formula  symmetry  system  method  remark  substitution energy E_sub [eV]
r-TiAl₂  -  Hg_Al center (next to 6 Al and 6 Ti), 1 in 16  LDA  doubtful: it includes the strain energy of another functional's geometry  0.10
Rb₄PtAs₂  R3̄m, rhombohedral  P_As center, 1 in 8  r2SCAN  -  0.13
Mg2C3  C2/m  Zn substituting for Mg, 1 in 24  HSE06  -  1.52
Hf₄MoGe₃  C2/c, monoclinic  Zn_Ge center (next to 2 Ge and 8 Hf), 1 in 12  PBEsol  -  1.08